Relaxed structures from a DFT study of these cases:
- a Zn vacancy with added H near the interface of amorphous Al2O3 on ZnO(11-20)
- a Zn vacancy near the interface of amorphous Al2O3 on ZnO(11-20)

They can include metastable forms and reference structures, such as a clean host or a free molecule. Learned potentials proposed many of the starting structures, and made any amorphous part.

A periodic cell (Al50O139Zn63, charge +3, net moment 1 μB), relaxed in r2SCAN:
252
Lattice="11.2082 0 0 0 10.4233 0 0 0 24.4161" pbc="T T T"
Zn 7.529 2.555 0.332
O 3.926 7.159 0.517
O 9.601 1.768 0.58
Zn 3.808 5.161 0.599
O 7.546 10.061 0.611
Zn 9.537 10.211 0.582
Zn 1.97 7.903 0.743
Zn 1.858 2.619 0.793
O 1.858 4.616 0.754
O 9.453 7.269 0.841
Zn 7.628 7.942 0.812
Zn 3.733 0.077 0.913
O 3.773 2.082 0.856
O 7.622 4.465 0.855
Zn 9.339 5.251 0.935
O 1.991 9.796 0.852
O 6.687 2.06 2.234
Zn 4.803 7.801 2.237
Zn 6.701 0.106 2.323
Zn 10.323 2.532 2.257
O 4.724 4.656 2.278
Zn 6.608 5.218 2.283
O 6.669 7.193 2.349
O 4.853 9.789 2.336
O 10.35 9.786 2.345
O 1.007 1.965 2.381
Zn 4.85 2.685 2.406
O 10.404 4.525 2.385
O 1.107 7.195 2.426
Zn 10.463 7.825 2.423
Zn 1.003 10.405 2.362
Zn 1.03 5.243 2.452
O 9.446 1.971 3.926
Zn 7.589 2.622 3.874
O 7.565 4.604 3.912
Zn 3.845 5.254 3.93
O 3.896 7.23 3.91
O 7.567 9.794 3.94
Zn 3.882 10.413 3.916
O 3.877 1.971 3.967
Zn 1.996 2.582 3.966
O 2.009 4.562 3.993
Zn 9.447 5.178 3.991
O 9.463 7.158 3.988
Zn 7.602 7.812 3.966
Zn 2.027 7.855 4.01
O 2.003 9.826 4.005
Zn 9.432 10.42 3.953
O 6.678 1.978 5.526
Zn 10.394 2.579 5.541
O 4.798 4.61 5.532
Zn 4.824 7.802 5.549
Zn 6.689 0.005 5.581
O 1.063 1.958 5.587
Zn 4.831 2.644 5.551
O 10.409 4.556 5.582
Zn 1.058 5.2 5.592
Zn 6.673 5.214 5.551
O 1.076 7.179 5.604
O 6.684 7.189 5.602
Zn 10.403 7.781 5.593
O 4.815 9.787 5.579
O 10.35 9.763 5.584
Zn 0.981 10.411 5.571
Zn 3.653 0.116 6.87
Zn 7.625 2.571 7.145
O 7.63 4.545 7.126
O 9.477 1.919 7.162
O 3.886 1.977 7.18
Zn 1.988 2.622 7.187
O 2.013 4.582 7.198
Zn 3.872 5.2 7.164
Zn 9.495 5.169 7.219
O 3.904 7.219 7.202
O 9.479 7.152 7.212
Zn 2.009 7.773 7.222
Zn 7.615 7.778 7.227
O 1.967 9.756 7.188
O 7.554 9.762 7.234
Zn 9.457 10.373 7.232
O 4.867 4.598 8.724
O 1.087 1.908 8.777
O 6.714 1.897 8.78
Zn 10.416 2.523 8.78
Zn 4.875 2.579 8.783
O 10.417 4.496 8.809
Zn 1.067 5.146 8.844
Zn 6.737 5.147 8.766
O 1.093 7.12 8.825
Zn 10.442 7.76 8.812
O 10.398 9.734 8.841
Zn 1.058 10.373 8.838
O 6.733 7.147 8.888
Zn 4.817 7.455 8.884
Zn 6.891 10.4 8.945
O 5.093 9.46 9.751
O 7.671 4.489 10.327
O 9.524 1.817 10.389
Zn 2.067 2.526 10.35
Zn 7.677 2.521 10.393
O 3.852 6.862 10.43
O 9.578 7.065 10.424
Zn 2.095 7.679 10.428
O 1.824 9.562 10.361
O 3.975 2.48 10.453
O 1.916 4.532 10.458
Zn 3.883 4.795 10.471
Zn 9.551 5.074 10.499
Zn 7.725 7.716 10.501
O 7.736 9.683 10.501
Zn 9.603 10.252 10.608
O 5.081 9.418 11.084
Zn 10.546 2.38 11.943
O 1.214 1.764 11.976
Zn 6.826 5.069 12.028
Zn 4.846 7.462 11.985
O 6.783 1.812 12.057
O 10.529 4.342 12.076
Zn 10.483 7.613 12.091
Zn 1.242 10.195 12.098
Zn 4.887 2.475 12.157
O 4.953 4.559 12.174
Zn 1.136 5.153 12.206
O 6.742 7.085 12.229
O 1.242 7.182 12.244
O 10.537 9.591 12.238
Zn 6.731 10.239 12.207
O 8.047 4.114 13.124
O 2.796 9.422 13.13
O 9.229 6.506 13.188
O 8.064 9.277 13.247
O 2.492 4.204 13.277
O 9.351 1.522 13.412
O 3.616 1.666 13.413
Al 7.795 2.435 13.428
Al 2.074 2.493 13.39
O 3.79 6.789 13.456
Al 7.871 7.56 13.582
Al 2.346 7.784 13.551
Al 9.69 4.827 13.654
Al 4.007 5.024 13.669
Al 9.641 9.941 13.917
Al 3.784 0.078 14.139
O 5.514 10.107 14.153
O 0.662 2.859 14.354
O 0.243 5.524 14.356
O 11.194 0.277 14.608
O 6.824 1.978 14.808
Al 10.453 1.959 14.837
O 10.008 8.339 14.82
O 4.906 4.142 14.887
O 9.565 3.684 15.066
O 1.436 8.137 15.075
Al 0.004 7.063 15.156
Al 6.812 0.22 15.275
O 7.55 7.358 15.333
Al 1.3 4.297 15.375
O 8.591 10.377 15.509
O 2.683 0.246 15.626
O 2.78 5.509 15.654
Al 1.058 9.846 15.707
Al 6.185 3.211 15.935
O 2.457 2.991 16.057
O 6.875 4.87 16.239
Al 3.794 4.109 16.317
O 4.982 7.715 16.296
Al 9.025 7.824 16.261
Al 6.34 6.55 16.413
O 10.175 1.815 16.596
O 10.338 6.672 16.634
Al 9.944 3.564 16.797
Al 3.206 1.535 16.937
O 4.716 2.626 16.94
O 0.323 4.375 16.895
O 6.304 0.034 16.953
Al 3.458 6.722 16.956
Al 9.483 0.198 17.083
O 11.171 9.759 17.196
O 7.306 2.75 17.335
O 4.54 5.355 17.483
Al 5.036 9.107 17.63
O 1.754 6.792 17.707
O 8.777 8.808 17.687
O 3.946 0.056 17.882
Al 7.42 4.593 17.911
Al 0.191 5.906 17.985
O 7.211 6.608 17.995
Al 6.992 1.238 18.161
O 9.183 4.441 18.162
O 3.898 7.875 18.399
O 2.131 1.55 18.455
O 8.655 0.748 18.596
O 2.784 4.123 18.89
Al 7.623 8.107 18.866
Al 11.124 9.04 18.852
Al 1.319 3.028 19.1
Al 4.5 4.505 19.062
O 10.714 7.314 19.117
Al 2.376 7.632 19.138
O 6.178 9.136 19.115
Al 2.837 0.116 19.23
O 6.26 4.182 19.224
O 10.848 2.388 19.347
O 1.647 9.221 19.32
O 0.402 4.753 19.422
Al 9.976 3.955 19.742
O 6.281 1.476 19.877
Al 9.668 1.262 20.069
O 10.39 9.959 20.185
O 8.648 2.786 20.351
Al 5.736 10.264 20.436
Al 6.957 3.124 20.487
O 2.183 6.635 20.491
O 8.168 7.735 20.501
Al 9.819 6.969 20.616
Al 2.297 4.794 20.665
O 3.93 10.293 20.676
O 4.176 4.726 20.802
O 1.743 3.025 20.88
O 9.481 5.245 20.898
O 6.872 4.381 21.789
O 11.018 7.631 21.778
O 6.639 9.651 21.836
O 1.371 0.16 22.046
O 10.113 1.178 21.981
Al 10.866 9.932 21.956
Al 5.277 5.081 22.105
O 5.453 6.843 22.149
Al 1.594 7.082 22.139
Al 7.097 7.786 22.106
Al 1.64 1.964 22.217
Al 3.131 10.105 22.339
Al 8.615 4.956 22.446
O 1.813 5.262 22.367
O 2.911 8.265 22.557
O 3.292 1.575 22.741
O 8.445 6.769 22.811
O 8.733 3.316 23.118
Al 10.104 2.276 23.363
Al 4.564 7.915 23.404
O 10.149 9.224 23.448
O 0.653 2.769 23.512
O 4.648 4.171 23.521
Al 10.208 7.364 23.546
O 10.277 5.272 23.605
O 4.504 9.802 23.581
Al 6.347 10.151 23.602
O 6.122 1.56 23.654
Al 4.553 2.396 23.678
Al 0.829 5.049 23.766
O 6.383 8.25 23.814
O 0.841 6.962 23.923

A periodic cell (Al50O139Zn63, charge +4), relaxed in r2SCAN:
252
Lattice="11.2082 0 0 0 10.4233 0 0 0 24.4161" pbc="T T T"
Zn 7.528 2.625 0.287
O 3.935 7.155 0.534
O 9.608 1.742 0.595
Zn 3.818 5.153 0.619
O 7.547 10.038 0.628
Zn 9.538 10.198 0.581
Zn 1.858 2.61 0.808
O 7.578 4.511 0.827
O 1.865 4.614 0.788
O 9.455 7.256 0.848
Zn 1.983 7.898 0.761
Zn 7.631 7.922 0.832
Zn 3.744 0.07 0.923
O 3.774 2.071 0.868
Zn 9.314 5.232 0.917
O 2.002 9.787 0.878
O 6.687 2.065 2.235
Zn 6.702 0.117 2.321
Zn 10.315 2.529 2.251
O 4.718 4.654 2.309
Zn 6.612 5.209 2.292
Zn 4.806 7.801 2.255
O 1.002 1.964 2.399
Zn 4.852 2.686 2.413
O 10.391 4.523 2.383
O 1.107 7.191 2.439
O 6.665 7.193 2.371
Zn 10.46 7.816 2.425
O 4.855 9.789 2.356
O 10.353 9.775 2.352
Zn 1 10.407 2.37
Zn 1.016 5.237 2.469
Zn 9.427 -0.001 3.946
O 9.438 1.972 3.926
Zn 7.582 2.63 3.873
O 7.56 4.605 3.944
Zn 3.839 5.258 3.948
O 3.889 7.234 3.929
O 7.563 9.799 3.945
Zn 3.88 10.418 3.931
O 3.873 1.977 3.978
Zn 1.995 2.588 3.971
O 2.001 4.567 4.012
Zn 9.438 5.179 3.985
O 9.46 7.16 3.995
Zn 7.599 7.816 3.977
Zn 2.023 7.86 4.019
O 1.999 9.829 4.012
O 6.668 1.982 5.528
Zn 10.385 2.585 5.534
Zn 6.68 0.009 5.583
O 1.051 1.965 5.587
Zn 4.824 2.654 5.559
O 4.788 4.621 5.557
O 10.401 4.563 5.584
Zn 1.049 5.208 5.604
Zn 6.667 5.217 5.567
O 1.069 7.185 5.609
O 6.678 7.192 5.61
Zn 4.821 7.807 5.565
Zn 10.398 7.79 5.596
O 4.808 9.791 5.594
O 10.339 9.77 5.582
Zn 0.971 10.418 5.572
Zn 3.653 0.113 6.9
O 9.46 1.927 7.15
O 7.618 4.545 7.146
O 3.877 1.979 7.182
Zn 1.985 2.633 7.178
Zn 7.607 2.569 7.152
O 2.013 4.591 7.203
Zn 3.87 5.227 7.191
Zn 9.482 5.172 7.217
O 3.908 7.238 7.226
O 9.468 7.152 7.207
Zn 2.008 7.777 7.23
Zn 7.611 7.786 7.233
O 1.959 9.757 7.173
O 7.53 9.766 7.239
Zn 9.428 10.38 7.227
O 4.86 4.579 8.727
O 1.078 1.916 8.757
O 6.696 1.878 8.775
Zn 10.411 2.526 8.764
Zn 4.864 2.567 8.787
O 10.412 4.498 8.8
Zn 6.711 5.16 8.776
O 1.082 7.112 8.814
Zn 10.441 7.77 8.806
O 10.384 9.739 8.81
Zn 1.049 10.368 8.825
Zn 1.061 5.15 8.85
O 6.722 7.148 8.883
Zn 4.817 7.575 8.909
Zn 6.804 10.365 8.956
O 5.077 9.489 9.724
Zn 2.07 2.518 10.318
O 7.653 4.488 10.326
O 1.835 9.586 10.337
O 9.51 1.824 10.364
Zn 7.661 2.514 10.378
O 3.849 6.872 10.417
O 9.567 7.068 10.406
Zn 2.101 7.717 10.408
O 3.968 2.491 10.452
O 1.917 4.527 10.457
Zn 3.883 4.828 10.472
Zn 9.533 5.081 10.482
Zn 7.712 7.723 10.5
O 7.75 9.683 10.476
Zn 9.603 10.257 10.576
O 5.09 9.426 11.115
O 1.2 1.782 11.943
Zn 10.532 2.384 11.911
O 6.774 1.808 12.04
O 10.525 4.345 12.049
Zn 6.802 5.077 12.029
Zn 4.839 7.549 11.966
Zn 10.486 7.631 12.063
Zn 1.255 10.203 12.055
Zn 4.885 2.481 12.156
O 4.932 4.559 12.178
Zn 1.131 5.178 12.188
O 6.737 7.083 12.223
O 1.241 7.199 12.23
O 10.533 9.61 12.208
Zn 6.693 10.219 12.166
O 8.038 4.109 13.105
O 2.779 9.451 13.14
O 9.222 6.515 13.156
O 8.046 9.301 13.234
Al 2.062 2.504 13.337
O 2.467 4.227 13.311
O 9.356 1.524 13.397
O 3.604 1.69 13.414
Al 7.793 2.424 13.403
O 3.796 6.816 13.428
Al 2.347 7.806 13.536
Al 9.683 4.841 13.614
Al 7.871 7.576 13.557
Al 3.997 5.053 13.676
Al 9.64 9.956 13.882
Al 3.772 0.1 14.143
O 5.494 10.113 14.165
O 0.239 5.54 14.309
O 0.692 2.848 14.363
O 11.188 0.281 14.598
O 6.846 1.966 14.797
Al 10.467 1.959 14.814
O 10.015 8.35 14.764
O 4.896 4.133 14.875
O 9.57 3.696 15.021
Al 0.001 7.075 15.116
O 1.438 8.141 15.067
Al 6.811 0.204 15.268
Al 1.325 4.326 15.307
O 7.568 7.379 15.316
O 8.596 10.348 15.515
O 2.668 0.272 15.634
O 2.81 5.52 15.619
Al 1.056 9.85 15.692
Al 6.176 3.202 15.897
O 2.419 3.028 16.172
O 6.864 4.863 16.225
Al 9.039 7.894 16.224
Al 3.799 4.111 16.316
O 4.994 7.691 16.307
Al 6.379 6.562 16.389
O 10.164 1.841 16.574
O 10.338 6.718 16.607
Al 9.938 3.588 16.751
O 0.29 4.449 16.791
O 4.704 2.586 16.877
O 6.305 0.01 16.95
Al 3.189 1.515 16.967
Al 3.474 6.715 16.957
Al 9.496 0.219 17.076
O 11.171 9.77 17.189
O 7.242 2.734 17.339
O 4.506 5.317 17.507
Al 5.041 9.09 17.639
O 1.768 6.774 17.696
O 8.787 8.804 17.698
O 3.94 0.032 17.886
Al 7.395 4.594 17.905
Al 0.183 5.935 17.946
O 7.203 6.59 17.993
O 9.156 4.406 18.126
Al 6.982 1.206 18.166
O 3.904 7.851 18.415
O 2.154 1.543 18.515
O 8.662 0.758 18.583
Al 11.122 9.033 18.845
Al 7.632 8.087 18.864
O 2.805 4.103 18.996
Al 4.515 4.521 19.104
O 10.725 7.301 19.11
Al 2.374 7.597 19.145
O 6.191 9.124 19.118
Al 2.846 0.08 19.248
Al 1.333 3.014 19.167
O 6.263 4.171 19.236
O 0.367 4.712 19.303
O 1.648 9.19 19.323
O 10.866 2.358 19.37
Al 9.963 3.926 19.706
O 6.284 1.457 19.882
Al 9.677 1.244 20.085
O 10.386 9.94 20.183
O 8.65 2.765 20.333
Al 5.749 10.244 20.446
Al 6.966 3.105 20.494
O 2.171 6.589 20.498
O 8.181 7.715 20.497
Al 9.835 6.954 20.618
O 3.946 10.266 20.685
Al 2.39 4.771 20.761
O 1.712 3.056 20.949
O 4.232 4.723 20.855
O 9.522 5.221 20.884
O 6.909 4.361 21.798
O 11.04 7.626 21.778
O 6.657 9.636 21.845
O 1.386 0.135 22.049
O 10.133 1.156 21.986
Al 10.876 9.906 21.956
Al 7.125 7.774 22.11
Al 1.639 1.937 22.249
Al 5.334 5.068 22.158
O 5.481 6.831 22.17
Al 1.611 7.08 22.152
Al 3.15 10.091 22.344
Al 8.66 4.93 22.446
O 1.884 5.272 22.433
O 2.936 8.25 22.557
O 3.305 1.561 22.744
O 8.478 6.755 22.797
O 8.777 3.308 23.13
Al 10.116 2.249 23.376
Al 4.583 7.903 23.417
O 0.667 2.728 23.55
O 10.151 9.208 23.452
O 4.675 4.157 23.555
O 10.307 5.282 23.607
Al 10.213 7.352 23.55
O 4.519 9.79 23.596
Al 6.362 10.142 23.609
O 6.134 1.551 23.664
Al 4.561 2.38 23.692
Al 0.852 5.072 23.802
O 6.406 8.235 23.824
O 0.853 6.975 23.939

A periodic cell (Al50O139Zn63, charge +1, net moment 1 μB), relaxed in r2SCAN:
252
Lattice="11.2082 0 0 0 10.4233 0 0 0 24.4161" pbc="T T T"
Zn 7.513 2.705 0.245
O 3.931 7.163 0.516
O 9.652 1.731 0.586
Zn 3.809 5.163 0.61
O 7.544 10.054 0.606
Zn 9.536 10.2 0.585
O 7.527 4.609 0.707
Zn 1.842 2.62 0.782
O 1.85 4.624 0.754
O 9.454 7.284 0.842
Zn 1.979 7.919 0.764
Zn 7.62 7.936 0.823
O 1.982 9.818 0.813
Zn 3.727 0.081 0.921
O 3.765 2.087 0.851
Zn 9.283 5.251 0.929
O 6.694 2.091 2.198
Zn 10.318 2.53 2.244
Zn 4.806 7.81 2.247
Zn 6.709 0.141 2.305
O 4.705 4.662 2.287
Zn 6.614 5.215 2.251
O 4.857 9.801 2.333
O 10.356 9.776 2.35
Zn 1.002 10.412 2.341
O 1.012 1.974 2.382
Zn 4.858 2.698 2.396
O 10.384 4.526 2.367
O 1.107 7.189 2.426
O 6.661 7.213 2.361
Zn 10.46 7.819 2.429
Zn 1.009 5.237 2.456
Zn 7.587 2.64 3.85
Zn 9.428 -0.001 3.942
O 9.442 1.973 3.919
O 7.554 4.61 3.921
Zn 3.837 5.259 3.934
O 3.889 7.237 3.915
O 7.561 9.806 3.929
Zn 3.878 10.418 3.911
O 3.881 1.976 3.96
Zn 1.999 2.586 3.963
O 2 4.563 3.994
Zn 9.43 5.177 3.981
O 9.457 7.157 3.993
Zn 7.596 7.819 3.968
Zn 2.019 7.857 4.012
O 2.001 9.829 3.99
O 6.676 1.981 5.515
Zn 4.832 2.65 5.544
Zn 10.391 2.579 5.53
O 4.789 4.614 5.538
Zn 6.67 5.216 5.546
Zn 6.682 0.01 5.568
O 1.06 1.954 5.579
O 10.403 4.554 5.578
Zn 1.05 5.198 5.595
O 1.071 7.176 5.603
O 6.677 7.195 5.607
Zn 4.819 7.804 5.554
Zn 10.397 7.776 5.597
O 4.809 9.79 5.575
O 10.342 9.759 5.574
Zn 0.973 10.406 5.555
Zn 3.64 0.111 6.866
Zn 7.623 2.574 7.13
O 7.624 4.544 7.134
O 9.472 1.915 7.153
O 3.889 1.971 7.175
Zn 1.984 2.611 7.181
O 2.012 4.567 7.194
Zn 3.865 5.201 7.168
Zn 9.492 5.164 7.215
O 9.472 7.144 7.217
O 3.902 7.222 7.21
Zn 1.998 7.765 7.23
Zn 7.615 7.776 7.226
O 1.958 9.746 7.163
O 7.538 9.76 7.224
Zn 9.452 10.365 7.221
O 4.866 4.595 8.726
O 1.086 1.9 8.769
O 6.72 1.893 8.779
Zn 10.421 2.506 8.768
Zn 4.876 2.575 8.775
O 10.407 4.479 8.812
Zn 1.065 5.125 8.844
Zn 6.734 5.15 8.763
O 1.087 7.088 8.818
Zn 10.456 7.759 8.812
O 10.374 9.727 8.823
Zn 1.067 10.342 8.841
O 6.729 7.151 8.896
Zn 4.808 7.453 8.894
Zn 6.906 10.396 8.939
O 5.105 9.461 9.775
Zn 2.082 2.487 10.334
O 7.667 4.488 10.334
O 9.524 1.815 10.39
Zn 7.682 2.521 10.383
O 3.855 6.852 10.442
O 9.579 7.058 10.431
Zn 2.091 7.714 10.411
O 1.879 9.588 10.354
O 3.987 2.475 10.452
O 1.917 4.505 10.462
Zn 3.878 4.79 10.465
Zn 9.554 5.068 10.492
Zn 7.732 7.714 10.496
O 7.753 9.682 10.498
Zn 9.634 10.242 10.59
O 5.105 9.413 11.108
Zn 10.55 2.378 11.934
O 1.213 1.774 11.981
Zn 6.823 5.067 12.026
Zn 4.841 7.461 11.985
Zn 1.277 10.192 12.045
O 6.788 1.812 12.061
Zn 4.884 2.463 12.149
O 10.527 4.34 12.085
Zn 10.496 7.617 12.083
O 4.952 4.549 12.184
Zn 1.146 5.15 12.18
O 6.743 7.082 12.238
O 10.539 9.594 12.246
Zn 6.757 10.241 12.186
O 1.24 7.17 12.264
O 8.044 4.12 13.137
O 9.237 6.509 13.201
O 2.802 9.419 13.158
O 2.483 4.211 13.307
O 8.056 9.277 13.259
O 9.349 1.524 13.417
O 3.614 1.671 13.426
Al 7.796 2.439 13.431
Al 2.068 2.496 13.386
O 3.795 6.785 13.47
Al 7.872 7.557 13.582
Al 2.346 7.782 13.553
Al 9.694 4.827 13.659
Al 4.011 5.019 13.668
Al 9.644 9.941 13.911
Al 3.779 0.081 14.152
O 5.504 10.112 14.186
O 0.666 2.851 14.368
O 0.237 5.516 14.372
O 11.185 0.276 14.623
O 6.823 1.983 14.811
Al 10.452 1.958 14.841
O 10.006 8.342 14.828
O 4.902 4.148 14.902
O 9.565 3.68 15.073
O 1.434 8.131 15.084
Al -0.001 7.06 15.153
Al 6.81 0.226 15.284
O 7.548 7.35 15.335
Al 1.302 4.296 15.376
O 8.587 10.38 15.514
O 2.674 0.251 15.64
O 2.776 5.511 15.677
Al 1.054 9.841 15.708
Al 6.184 3.21 15.943
O 2.456 2.995 16.077
O 6.876 4.866 16.248
Al 3.792 4.111 16.332
O 4.984 7.714 16.306
Al 9.023 7.819 16.26
Al 6.338 6.545 16.421
O 10.178 1.813 16.603
O 10.337 6.673 16.637
Al 9.951 3.561 16.803
Al 3.202 1.538 16.946
O 4.718 2.626 16.949
O 0.326 4.375 16.901
O 6.306 0.04 16.965
Al 3.454 6.721 16.965
Al 9.485 0.194 17.084
O 11.169 9.749 17.2
O 7.312 2.748 17.336
O 4.545 5.358 17.495
Al 5.036 9.11 17.635
O 1.748 6.791 17.72
O 8.771 8.801 17.682
O 3.941 0.053 17.886
Al 7.425 4.582 17.92
Al 0.182 5.902 17.996
O 7.208 6.605 18
Al 7.004 1.242 18.173
O 9.19 4.447 18.162
O 3.894 7.877 18.402
O 2.134 1.551 18.467
O 8.661 0.736 18.595
O 2.79 4.123 18.896
Al 7.622 8.105 18.866
Al 11.117 9.022 18.856
Al 1.321 3.033 19.11
Al 4.506 4.504 19.076
O 10.698 7.299 19.128
Al 2.376 7.629 19.147
O 6.176 9.133 19.117
Al 2.835 0.112 19.239
O 6.263 4.175 19.232
O 10.855 2.385 19.347
O 1.644 9.216 19.318
O 0.402 4.747 19.428
Al 9.971 3.949 19.754
O 6.282 1.474 19.88
Al 9.674 1.258 20.074
O 10.387 9.949 20.175
O 8.645 2.774 20.314
Al 5.74 10.264 20.442
Al 6.969 3.125 20.508
O 2.191 6.631 20.495
O 8.163 7.739 20.495
Al 9.804 6.958 20.645
Al 2.305 4.791 20.683
O 3.936 10.288 20.674
O 4.182 4.727 20.812
O 1.751 3.023 20.886
O 9.475 5.232 20.911
O 6.873 4.37 21.804
O 11.033 7.647 21.767
O 6.647 9.654 21.834
Al 10.872 9.912 21.949
O 1.381 0.144 22.022
O 10.134 1.163 21.965
Al 5.287 5.076 22.12
O 5.459 6.838 22.143
Al 1.601 7.092 22.145
Al 7.103 7.784 22.113
Al 1.635 1.95 22.216
Al 3.138 10.103 22.348
O 1.81 5.268 22.372
Al 8.64 4.935 22.502
O 2.931 8.264 22.542
O 3.292 1.565 22.733
O 8.473 6.786 22.782
O 8.777 3.296 23.114
Al 10.105 2.251 23.368
Al 4.577 7.915 23.407
O 10.149 9.219 23.441
O 0.661 2.741 23.509
O 4.623 4.168 23.516
O 6.116 1.57 23.633
O 10.287 5.32 23.6
Al 10.21 7.361 23.555
O 4.513 9.803 23.583
Al 6.356 10.16 23.607
Al 4.545 2.392 23.676
Al 0.828 5.092 23.78
O 6.389 8.246 23.805
O 0.862 6.991 23.917
